Q: What does rev-vdW-DF2 give for incoming H atom adsorbed on Ru(10-15) with 11.8 H per nm² already on the surface (cell cross-section 1.69 nm^2) (remark: this method missed its lab check on clean surfaces)?
A: The formation energy E_f with respect to gaseous H2 is -0.34 eV.

Task: estimate the r²SCAN+rVV10//rev-vdW-DF2 result for surface-bound Rh(c-C(CHCH3)CHCHCHCH) on Rh (100) (remark: the same calculation in rev-vdW-DF2 missed its lab check; an adsorbate's ring lies on the surface, and has nearly left its metal).
Answer: reaction energy of formation from solid rhodium, gaseous CH4 and gaseous H2 5.75 eV